Within GGA-PBEsol, a (001) slab of K2NiF4-type potassium tetrafluoromanganate(II) (13.1 Å film) is found to have a magnetic moment of 0.71 μB per atom.
A (001) slab of Cr₂NiTe₄ in C2/m (11.9 Å film) was studied in r²SCAN, where its magnetic moment equals 1.04 μB per atom.
CeFeSi in P4/nmm was studied in GGA-PBEsol, where its magnetic moment equals 0.06 μB per atom.
Within DFT-LDA, the (11-20) surface of NaSmS2 in R-3m (4.0 Å film) is found to have a magnetic moment of 1.25 μB per atom.
Within AM05, a (10-10) slab of CoNi in R-3m (5.6 Å film) is found to have a magnetic moment of 1.23 μB per atom.
A (101)-oriented film of cupric oxide (about 8 Å thick, with S for the outermost O) was studied in AM05, where its magnetic moment equals 0.04 μB per atom.
Within GGA-PBEsol, a (010) slab of CoFe₃ in Cmmm (4.0 Å film) is found to have a magnetic moment of 2.43 μB per atom.
Within GGA-PBEsol, the (001) surface of Co in Fd-3m (4.3 Å film) is found to have a magnetic moment of 1.77 μB per atom.
Within revPBE, AgCo in R-3m is found to have a magnetic moment of 0.88 μB per atom.
zirconium cobalt hydride in Cmcm was studied in DFT-LDA, where its magnetic moment equals 0.10 μB per atom.
Within GGA-PBE, a (010) slab of NbO₄Ti in Pnc2 (9.3 Å film) is found to have a magnetic moment of 0.00 μB per atom.
Within GGA-PBEsol, Sr2Ba2IrRhO8 in Amm2 is found to have a magnetic moment of 0.09 μB per atom.
Within GGA-PBEsol, CoNiRu in P3m1 is found to have a magnetic moment of 0.63 μB per atom.
The (0001) surface of Ru3Ga in P63/mmc (6.5 Å film) was studied in BLYP, where its magnetic moment equals 0.11 μB per atom.
Co₄MoV in C2/m was studied in GGA-PBE (remark: doubtful), where its magnetic moment equals 0.45 μB per atom.
Within GGA-PBE, C₄N₄TaV₃Zr₄ in P3m1 is found to have a magnetic moment of 0.13 μB per atom.
Within RPBE, a (110) slab of Heusler MnNi₂Sb (6.3 Å film) is found to have a magnetic moment of 1.15 μB per atom.
Within GGA-PBE, a (10-10)-oriented film of niobium nitride (about 8 Å thick, with Mo for the outermost Nb) is found to have a magnetic moment of 0.20 μB per atom.
Within vdW-DF, CoNi6 in C2/m is found to have a magnetic moment of 0.76 μB per atom.
Within GGA-PBE, a (010)-oriented film of IrPt (about 8 Å thick, with Ni for the outermost Ir) is found to have a magnetic moment of 0.10 μB per atom.
Within vdW-DF-cx, a (001) slab of CoNiPt in P2/m (19.2 Å film) is found to have a magnetic moment of 0.97 μB per atom.
Within GGA-PBEsol, MnSb in P63/mmc is found to have a magnetic moment of 1.51 μB per atom. When it is measured, the saturation moment per atom is 1.75 μB (NiAs type, extrapolated to 0 K).
Within GGA-PBE, a (110) slab of Co₂Fe₂NiPt in P4/mmm (8.2 Å film) is found to have a magnetic moment of 1.74 μB per atom.
Within r²SCAN, Mn3Sn in P63/mmc is found to have a magnetic moment of 2.30 μB per atom.
Within r²SCAN, a (010)-oriented film of CoFeNi (about 9 Å thick (on the ordered crystal's own axes), with Ru for the outermost Fe) is found to have a magnetic moment of 1.54 μB per atom.
Within GGA-PBE, L11 CuNi in R-3m is found to have a magnetic moment of 0.08 μB per atom.
Within DFT-LDA, a (100) slab of calcium manganite in Pnma (5.4 Å film) (remark: not the ground state) is found to have a magnetic moment of 0.60 μB per atom.
Within HSE, Ni₂O₄Zn in I4₁/a is found to have a magnetic moment of 0.29 μB per atom.
NbO₄V in F222 was studied in DFT-LDA, where its magnetic moment equals 0.29 μB per atom.
Within r²SCAN, a (001) slab of CoFe₂Pt in Cmcm (6.1 Å film) is found to have a magnetic moment of 2.18 μB per atom.
Within GGA-PBEsol, Mn₂NbO₇V in Cm is found to have a magnetic moment of 0.91 μB per atom.
A (001)-oriented film of cadmium (about 11 Å thick, with Mn for the outermost Cd) was studied in GGA-PBE, where its magnetic moment equals 1.70 μB per atom.